Computed values

| crystal | symmetry | functional | remark | Voigt–Reuss–Hill shear modulus [GPa] | VRH Young's modulus [GPa] | stiffness matrix element C11 [GPa] | stiffness matrix element C12 [GPa] | stiffness matrix element C13 [GPa] | stiffness matrix element C33 [GPa] |
|---|---|---|---|---|---|---|---|---|---|
| ZrIn2C | P6_3/mmc | PET-OMAD-S (machine-learned potential) | doubtful: it relaxed to a cell whose proportions differ from the given one's by over 8% | 47.40 | 123.5 | 155.9 | 76.34 | 71.09 | 191.2 |